Simulation summary

compound; case; method; remark; reaction entropy change ΔS at 298 K and a pressure of 1 bar [J/(mol K)]; zero-point energy correction to the reaction enthalpy [kJ/mol]
reaction of BCl3 with CH3OH to form BCl2OCH3 and HCl in the gas phase; -; ωB97X-D3(BJ); -; -8.4; -6.6
the gas-phase ligand exchange MoO2Cl2 + AlI3 → MoO2ClI + AlClI2; -; ωB97X-D3(BJ); -; 17.3; -0.1
reaction of SiH2I2 with HCl to form SiHClI2 and H2 in the gas phase; -; ωB97X-D3(BJ); -; -19.9; -8.3
the gas-phase insertion NbI5 + SiCl2 → Nb(SiCl2I)I4; -; ωB97X-D3(BJ); the bond is only partly broken in the product; -185.6; 6.4
the gas-phase ligand exchange Si(CH3)3(N(CH3)2) + Al(CH3)3 → Si(CH3)4 + Al(N(CH3)2)(CH3)2; -; ωB97X-D3(BJ); -; -29.8; 4.8
the gas-phase protolysis Ru(C2H5)Cp(CO)2 + H2O2 → Ru(OOH)Cp(CO)2 + C2H6; -; ωB97X-D3(BJ); -; -4.1; -2.4
gas-phase abstraction reaction of H atoms with AlH(CH3)2 to give Al(CH3)2 and H2; -; ωB97X-D3(BJ); -; 9.9; 7.3
reaction of BCl3 with N2H4 to form BCl2NHNH2 and HCl in the gas phase; -; ωB97X-D3(BJ); -; -8.8; -7.4
the gas-phase reaction HfCpCl3 + Si(CH3)(OSiH3)3 → Hf(CH3)CpCl2 + SiCl(OSiH3)3; "second reactant: a molecular model of a methyl; surface modeled: a low-k organosilicate"; ωB97X-D3(BJ); -; 22.7; -5.7
gas-phase protolysis Mo(CH2CHCH2)Cp(CO)2 + HCl → MoCpCl(CO)2 + CH3CHCH2; -; ωB97X-D3(BJ); -; 58.4; 4.4
gas-phase oxidative addition of Si2H6 to Co(CO)3 to form Co(SiH3)2(CO)3; -; ωB97X-D3(BJ); the bond is only partly broken in the product; -162.9; 10.0
gas-phase reaction MoOF4 + SiF(OH)(OSiH3)2 → Mo(OSiF(OSiH3)2)(OH)F4; "second reactant: a molecular model of a silanol beside a fluoride; surface modeled: silica"; ωB97X-D3(BJ); -; -204.5; 7.4
the gas-phase protolysis ScCl3 + HI → ScCl2I + HCl; -; ωB97X-D3(BJ); -; 5.9; 2.5
gas-phase reaction Al(CH3CH(CH3)O)(CH3)2 + SiF(OH)(OSiH3)2 → Al(OSiF(OSiH3)2)(CH3)2 + CH3CH(CH3)OH; "second reactant: a molecular model of a silanol beside a fluoride; surface modeled: silica"; ωB97X-D3(BJ); "the pair has a much lower bound form, so the molecule may stay on the site instead; the new group bends back onto the metal, which a surface may not allow"; -42.1; 5.3
gas-phase reaction Al(CH3CH(CH3)O)(CH3)2 + Si(O)(OSiH3)3 → Al(CH3C(CH3)O)(CH3)2 + Si(OH)(OSiH3)3; "second reactant: a molecular model of a non-bridging oxygen, which is an Si-O radical; surface modeled: silica"; ωB97X-D3(BJ); the pair has a much lower bound form, so the molecule may stay on the site instead; -3.4; -5.5
gas-phase reaction NH3 + Si(OH)(OSiH3)3 → H2O + Si(NH2)(OSiH3)3; "second reactant: a molecular model of a lone silanol; surface modeled: silica"; ωB97X-D3(BJ); -; -2.7; -2.7
homogeneous gas reaction SiH(CH3)3 + SiH2 → CH3Si(CH3)2SiH3 (bond insertion); -; ωB97X-D3(BJ); -; -148.0; 13.4
metathesis reaction Al(C2H5)3 + BH3 → AlH(C2H5)2 + BH2CH2CH3 in the gas phase; -; ωB97X-D3(BJ); -; 37.1; 1.6
reaction of WCl5 with N2H4 to form W(NH2NH)Cl4 and HCl in the gas phase; -; ωB97X-D3(BJ); -; -16.0; -9.1
gas-phase reaction CoCp(CO) + Si(CH3)(OSiH3)3 → Co(Si(OSiH3)3)(CH3)Cp(CO); "second reactant: a molecular model of a methyl; surface modeled: a low-k organosilicate"; ωB97X-D3(BJ); "a species has a lower, rearranged form; a species is a high-lying singlet, not what would really form"; -220.5; 11.2
gas-phase insertion MoH2Cp2 + SiF2 → MoH(SiHF2)Cp2; -; ωB97X-D3(BJ); -; -170.6; 10.2
metathesis reaction Ir(CH2CHCH2)(CO)3 + SiH2Cl2 → IrCl(CO)3 + SiH2ClCH2CHCH2 in the gas phase; -; ωB97X-D3(BJ); -; 31.1; -2.6
gas-phase silyl group transfer between MoO2Cl2 and SiHCl3 producing MoO2(SiCl3)Cl and HCl; -; ωB97X-D3(BJ); a species has a lower, rearranged form; -8.4; -7.4
metathesis reaction BBr3 + SiH2Cl2 → BBr2Cl + SiH2BrCl in the gas phase; -; ωB97X-D3(BJ); -; 15.1; 0.3